First-principles data

La₂MgZn₄Si₃ (space group P4̄m2) was studied in r2SCAN, where its enthalpy of formation equals -0.46 eV/atom.
Within r2SCAN, YbPt₂Si₂ (space group I4/mmm) is found to have an enthalpy of formation of -1.02 eV/atom.
Within r2SCAN, Ag2GaAl4 (space group R-3m) is found to have an enthalpy of formation of 0.01 eV/atom.
Sb₄O₆I (space group C2/m) was studied in r²SCAN+rVV10, where its enthalpy of formation equals -1.27 eV/atom.